r2SCAN+U predicts that YNi2F7 (space group P212121) has a largest atomic magnetic moment of 1.75 μB, a Js of 0.00 T and a min(E_non-FM) − EFM of -9 meV per magnetic atom. PBEsol+DMFT at 600 K with a fixed double counting, paramagnetic predicts that trigonal C1 Co3 Ni3 (space group P-3m1) (double counting: fixed, bands: pbesol, kelvin: 600) has a calculated paramagnetic-phase band gap from dynamical mean-field theory of 0.0 eV, a mass renormalisation factor within DMFT of 1.95, a DMFT-calculated electronic heat capacity coefficient per f.u. of 66.7 mJ/(mol K²), a largest dynamically screened local magnetic moment along a single axis in the paramagnetic phase (DMFT) of 0.74 μB and a max. local √⟨m_z²⟩ (DMFT) of 1.61 μB. r2SCAN, by a search for non-collinear orders gives MgMn2Zn (space group Fm-3m) a net magnetisation with non-collinear spins allowed of 3.93 μB per formula unit. r2SCAN+U predicts that monoclinic Fe2TiO5 (ferric titanate) (space group C2/m) has a spin-spiral energy gain over the lowest collinear state of 8.7 meV per magnetic atom, a turn angle per unit length of the magnetic spiral of 425 ° per nm, a spin-spiral wavelength λ of 8 Å and a deviation from collinearity of the nearest mutually rotated spins in the spin spiral of 51 deg.